Computed values

Task: estimate the BEEF-vdW result for Ti2Si (P4/nmm, tetragonal).
Answer: near-Fermi-level density of states (DOS, window half-width ≈ 0.2 eV) 0.936 states/eV per atom

Task: estimate the MACE-MPA-0 (machine-learned potential) result for YHf2NbO8 (I-4, tetragonal) (remark: without LO-TO splitting).
Answer: highest phonon wavenumber at q = 0 (without LO–TO splitting) 778 cm^-1

Task: estimate the PET-OMat-S (machine-learned potential) result for Ge5Si3 (Cm, monoclinic) (ε_biax = +2% in the (010) plane, all other strains zero).
Answer: energy relative to the unstrained structure 9.310 meV per atom and ⟨σ∥⟩ (tension positive) 3.158 GPa

Q: What does DFT-LDA give for La4SbAs3 (Pm-3m)?
A: The computed bandgap energy is 0.0 eV.